Computed values

Within vdW-DF-C09, NaPbCoH6 (space group F-43m) is found to have a ΔHf of -0.12 eV/atom.
Within MS0, Nb2 Rh2 Sb1 Tl1 (space group I-42d, tetragonal) is found to have a ΔHf of -0.44 eV/atom.
Ca1 La2 O4 (space group Fd-3m, cubic) was studied in r²SCAN, where its ΔHf equals -3.46 eV/atom.
Nb2VC (space group P63/mmc) was studied in PBEsol, where its ΔHf equals -0.17 eV/atom.
Within SCAN+rVV10, Nb1 S5 Te1 W2 (space group P3m1, trigonal) is found to have a ΔHf of -0.83 eV/atom.
Ga2 In6 N1 (space group Fm-3m, cubic) was studied in HSE06, where its ΔHf equals 0.29 eV/atom.
Within r²SCAN+SOC, C1 N4 Ta3 W2 (space group P3m1, trigonal) is found to have a ΔHf of -0.82 eV/atom.
Au2 Ca1 Ge1 S2 Se2 (space group C2, monoclinic) was studied in LDA (remark: doubtful: it includes the strain energy of another functional's geometry), where its ΔHf equals -0.61 eV/atom.
Within PBEsol, VMo2 (space group I4/mmm) is found to have a ΔHf of -0.13 eV/atom.
UPd2Ga2 (space group I4/mmm) was studied in LDA, where its ΔHf equals -0.32 eV/atom.
Rh1 S5 Sb3 Se3 (space group Cm, monoclinic) was studied in r²SCAN-L (remark: doubtful: it includes the strain energy of another functional's geometry), where its ΔHf equals -0.28 eV/atom.
Within MACE-MPA-0+D3(BJ) (machine-learned potential), Ag2 Ba1 Se1 Si1 Te3 (space group Cmm2, orthorhombic) is found to have a ΔHf of -0.54 eV/atom.
Within r²SCAN, Ca2 Hg1 O3 (space group Immm, orthorhombic) is found to have a ΔHf of -2.26 eV/atom.
BaAu3Ni2 (space group P6/mmm) was studied in SevenNet-0 (machine-learned potential), where its ΔHf equals -0.24 eV/atom.
Fe2 Ge1 Ni9 (space group P4/mmm, tetragonal) was studied in r²SCAN, where its ΔHf equals -0.16 eV/atom.
Within PBEsol, Cu1 Rh1 Sn1 Ti1 (space group F-43m, cubic) is found to have a ΔHf of -0.48 eV/atom.
ordered PtS1.25Te0.75 (space group Pm, monoclinic) was studied in rev-vdW-DF2, where its ΔHf equals -0.40 eV/atom.
TiPdGeSi (space group Pmn21) was studied in MACE-MPA-0 (machine-learned potential) (remark: doubtful: it relaxed to a cell whose proportions differ from the given one's by over 8%), where its ΔHf equals -0.43 eV/atom.
Within PBEsol, Mo1 Pd1 Ti2 (space group P4/mmm, tetragonal) is found to have a ΔHf of -0.44 eV/atom.
Within r²SCAN+SOC, Au1 V1 (space group P4/mmm, tetragonal) (remark: not the ground state; doubtful: it includes the strain energy of another functional's geometry) is found to have a ΔHf of 0.03 eV/atom.
Within PBEsol, Ti3Fe2Pd (space group P4/mmm) is found to have a ΔHf of -0.49 eV/atom.
Within LAK, Ag6 In1 Sn1 (space group P-6m2, hexagonal) (remark: doubtful: it includes the strain energy of another functional's geometry) is found to have a ΔHf of 0.09 eV/atom.
Ti5Rh4Co (space group P4/mmm) was studied in rMS-RPBEl (remark: doubtful: it includes the strain energy of another functional's geometry), where its ΔHf equals -0.72 eV/atom.
Within LDA, Cr1 Fe1 V1 (space group P4/nmm, tetragonal) is found to have a ΔHf of -0.13 eV/atom.